r2SCAN+rVV10 gives KHgAlBr4 [Imma] a volume of 36.0 Å³/atom. HSE predicts that AgBiCs2F6 [Fm-3m] has a calculated least direct gap of 5.17 eV, a calculated band gap with spin-orbit coupling of 3.76 eV and a calculated least direct gap with spin-orbit coupling of 4.26 eV. r²SCAN predicts that Ba4ONF2 [P2/m] has a reflectance (450 nm) of 11 %, a reflectance (550 nm) of 7 %, a reflectance (633 nm) of 3 % and a reflectance (650 nm) of 3 %. r²SCAN predicts that CCrGeTi [P-3m1] has a magnetic moment of 0.00 μB/atom. r2SCAN+rVV10 gives PSe3Cl [P21] a distance to the next valence band of 0.00 eV. r²SCAN predicts that Ag4Y5Zn [P4/mmm] has an elastic constant (C11) of 106 GPa, an elastic constant (C12) of 52.8 GPa, an elastic constant (C13) of 54.3 GPa, an elastic constant (C33) of 103 GPa, an elastic constant (C44) of 36.6 GPa and an elastic constant (C66) of 37.5 GPa. r²SCAN predicts that O6RhTl3 [R-3] has a resistivity times mean free path along worst axis of 353 ×10⁻¹⁶ Ω m². r²SCAN gives Au2Te2Y7 [Imm2] an elastic constant (C44) of 26.7 GPa, an elastic constant (C55) of 35.3 GPa and an elastic constant (C66) of 47.3 GPa. r2SCAN+rVV10 predicts that C5H7CdCl2N3O3 [P-1] has an energy above hull of 142 meV/atom, a cohesive energy of 4.49 eV/atom and a density of 2.39 g/cm³. r2SCAN+rVV10 predicts that IrLa4PS2 [P2/m] has an interband ε2 (0.5 eV) of 28, an interband ε2 (0.75 eV) of 12, an interband ε2 (1 eV) of 5.4, an interband ε2 (1.25 eV) of 3.4, an interband ε2 (1.5 eV) of 3.5 and an interband ε2 (2 eV) of 3.7. r2SCAN with spin–orbit coupling gives Ca2AgScTe4 [P2/m] a r2SCAN gap with the coupling of 0.32 eV. r²SCAN gives O10P2Tl2U [P-1] an electrons per atom (filled shells, Tl 6s) of 1.3, a band centre from the valence band top (filled shells, Tl 6s) of -2.84 eV, an electrons per atom (filled shells, Tl 6p) of 0.6, a band centre from the valence band top (filled shells, Tl 6p) of -3.77 eV, an electrons per atom (filled shells, U 6d) of 1.7 and a band centre from the valence band top (filled shells, U 6d) of -3.64 eV. r2SCAN shifted to the HSE06 gap predicts that LaYO3 [P21/m] has a refractive index at 589 nm (at 24° from a) of 1.86, a refractive index at 589 nm (at 35° from c) of 1.89 and a refractive index at 589 nm (along b) of 1.90. r²SCAN gives CuInTiZr [P4mm] a volume of 18.2 Å³/atom. r²SCAN gives Cu4Pd5Pt2 [C2/m] a states at the Fermi level per eV per atom of its element (Pd 4d) of 1.06, a states at the Fermi level per eV per atom of its element (Pt 5d) of 1.30 and a states at the Fermi level per eV per atom of its element (Cu 3d) of 0.35. r²SCAN gives B2Ce3N4 [Immm] an interband ε2 (0.5 eV) of 50, an interband ε2 (0.75 eV) of 27, an interband ε2 (1 eV) of 15, an interband ε2 (1.25 eV) of 9.8, an interband ε2 (1.5 eV) of 8.6 and an interband ε2 (2 eV) of 8.4. r2SCAN+rVV10 predicts that rocksalt yttrium bismuthide [Fm-3m] has an interband ε2 (3 eV) of 13 and an interband ε2 (5 eV) of 8.2. r²SCAN predicts that Ca3In4La [P4/mmm] has a permittivity at 633 nm (ε1) of -9.2 and a permittivity at 633 nm (ε2) of 18. r²SCAN gives Mg2PPd2Pt4 [I4/mmm] a states at the Fermi level per eV per atom of its element (Pd 4d) of 0.30, a states at the Fermi level per eV per atom of its element (Pt 5d) of 0.39 and a states at the Fermi level per eV per atom of its element (P 3p) of 0.42. r2SCAN+rVV10 predicts that AgCl6K2Yb [R-3m] has a band centre from the valence band top (filled shells, Yb 4f) of -1.63 eV, an electrons per atom (filled shells, Cl 3p) of 5.6 and a band centre from the valence band top (filled shells, Cl 3p) of -2.44 eV. r²SCAN gives ScY2Zn3 [P4/mmm] a wavelength (dip in reflectance) of 410 nm and a reflectance (dip in reflectance) of 45 %. r2SCAN+rVV10 gives UZrSe4 [C2/m] a spin polarisation of current of 100 %. r2SCAN+U gives cobaltarthurite (CoFe2(AsO4)2(OH)2·4H2O) a magnetic moment of 0.10 μB/atom. r²SCAN gives PSSe2Y4 [P2/m] a volume of 23.0 Å³/atom. r²SCAN predicts that CdEuH6Ru [F-43m] has an energy above hull of 0.0 meV/atom, a cohesive energy of 2.98 eV/atom and a density of 6.82 g/cm³. HSE predicts that AsFeP [Pmn21] has a calculated band gap of 1.36 eV. r²SCAN predicts that Ni2Pt2Zn3 [C2/m] has a states at Fermi level with spin-orbit coupling of 0.56 per eV per atom and a cohesive energy with spin-orbit coupling of 3.74 eV/atom. r2SCAN+rVV10 gives CdPuO2(TeO3)2 [C2/m] a volume of 15.3 Å³/atom. r2SCAN+rVV10 gives C4H11ClSi [Pna21] an elastic constant (C11) of 13.3 GPa, an elastic constant (C12) of 5.1 GPa, an elastic constant (C13) of 6.8 GPa, an elastic constant (C22) of 12.3 GPa, an elastic constant (C23) of 4.6 GPa and an elastic constant (C33) of 15.6 GPa. r²SCAN predicts that IrSiTa [Pnma] has a nearest neighbours (Ir–Si) of 2.39 Å and a nearest neighbours (Ta–Si) of 2.66 Å. r²SCAN gives CCu3Nb3 [Fd-3m] a colour CIELAB (L*) of 79, a colour CIELAB (a*) of 1, a colour CIELAB (b*) of 3 and a colour CIELAB (C*) of 3. r²SCAN gives Ag7Al12Ca2 [P-6] a mean Bader basin volume (Ca) of 14.5 Å³, a mean Bader basin volume (Ag) of 29.3 Å³ and a mean Bader basin volume (Al) of 12.9 Å³.